Computed values

Crystal  System  Method  Bader charge of Hf (ground state) [e]  Bader charge of Hf (with the core hole, counting its charge) [e]
hydroxylated monoclinic HfO2(-111), with 2.3 terminal OH and 2.3 bridging OH per nm²  surface Hf atom (bonded to 7 O and H; 2.0 Å below the adsorbate-free surface's top heavy atom) beside intact adsorbed trisilylamine, coverage 0.76 per nm²  r2SCAN on r2SCAN+rVV10 geometries  2.62  2.72